Simulation summary

At the DFT-r2SCAN level, C at the O position next to an O-site vacancy in m-hafnia (O sites: CN = 4 to Hf, d_avg = 2.20 Å, and CN = 3 to Hf, d_avg = 2.08 Å, M = 0 μB (q = +2), 1 μB (q = +1), metastable at q = +1) (remark: it has rearranged away from the named sites; one charge is never the lowest (negative U); the host also self-traps holes; such energies were too low in their lab check) shows a vertical emission energy if radiative (hole capture at charge +1) of 2.31 eV.